Crystal	Space group	Case	Theory	Result
WMoTe<sub>4</sub>	-	free-standing 2D crystal, biaxial strain ε<sub>∥</sub> = +2%	PET-OMat-S (machine-learned potential)	energy relative to the unstrained cell 8.495 meV/atom; mean in-plane stress, positive in tension 1.750 N/m
Hf<sub>4</sub>NbN<sub>5</sub>	I4/mmm	(100) in-plane biaxial strain of +2.4%	PET-OMat-S (machine-learned potential)	energy relative to the unstrained cell 18.12 meV/atom; mean in-plane stress, positive in tension 10.32 GPa
Cu<sub>2</sub>InGaSe<sub>4</sub>	I-4	+2% biaxial (001) strain at constant perpendicular cell length	PET-MAD-S 1.6 (machine-learned potential)	energy relative to the unstrained cell 7.230 meV/atom; mean in-plane stress, positive in tension 2.387 GPa
WCr<sub>2</sub>Si<sub>6</sub>	C222	(001) in-plane biaxial strain of -1%	GGA-PBEsol	energy relative to the unstrained cell 3.621 meV/atom; mean in-plane stress, positive in tension -4.736 GPa
HfZrO4	P-4m2	+1.6% uniaxial strain along [110]	GGA-PBEsol	energy relative to the unstrained cell 3.686 meV/atom; uniaxial stress, positive in tension 7.009 GPa
CdZnS<sub>2</sub>	P3m1	(10-10) in-plane biaxial strain of +2%	Stillinger-Weber (force field)	energy relative to the unstrained cell 7.567 meV/atom; mean in-plane stress, positive in tension 2.613 GPa
MnFe2Pt4Ni5	Pmm2	-1% biaxial strain in the (100) plane	SevenNet-l3i5 (machine-learned potential)	energy relative to the unstrained cell 1.556 meV/atom; mean in-plane stress, positive in tension -1.998 GPa
In<sub>4</sub>PAs<sub>3</sub>	P-43m	uniaxial ε_[111] = +1.6%, ε<sub>⊥</sub> = 0	GFN1-xTB (tight binding)	energy relative to the unstrained cell 1.848 meV/atom; uniaxial stress, positive in tension 1.348 GPa
δ′-LiAl<sub>3</sub>	Pm-3m	+0.75% [111] uniaxial strain	CHGNet 0.3.0 (machine-learned potential)	energy relative to the unstrained cell 0.152 meV/atom; uniaxial stress, positive in tension 0.406 GPa
diamond (C)	-	+1.5% [001] uniaxial strain	Tersoff (force field)	energy relative to the unstrained cell 4.150 meV/atom; uniaxial stress, positive in tension 15.58 GPa
HfSnSe4	-	sheet, +1% uniaxial strain along a shortest lattice vector	SevenNet-0 (machine-learned potential)	energy relative to the unstrained cell 0.507 meV/atom; uniaxial stress, positive in tension 0.382 N/m
InAlN<sub>2</sub>	P3m1	uniaxial ε_[0001] = +2%, ε<sub>⊥</sub> = 0	WC	energy relative to the unstrained cell 4.989 meV/atom; uniaxial stress, positive in tension 6.447 GPa
Ti<sub>2</sub>AgCu	P4mm	[001], [100] shear strain component = +2.25%	PET-OMat-S (machine-learned potential)	energy relative to the unstrained cell 2.054 meV/atom; shear stress 1.863 GPa
SiGe	R-3m	+2% [11-20] uniaxial strain	Tersoff (force field)	energy relative to the unstrained cell 3.765 meV/atom; uniaxial stress, positive in tension 2.848 GPa
SnSi<sub>5</sub>C<sub>6</sub>	P3m1	-1.5% [11-20] uniaxial strain	SevenNet-l3i5 (machine-learned potential)	energy relative to the unstrained cell 2.484 meV/atom; uniaxial stress, positive in tension -4.616 GPa
lambda-Fe<sub>2</sub>W	-	[0001], [1-100] shear strain component = +1.2%	MACE-MPA-0 (machine-learned potential)	energy relative to the unstrained cell 0.535 meV/atom; shear stress 1.169 GPa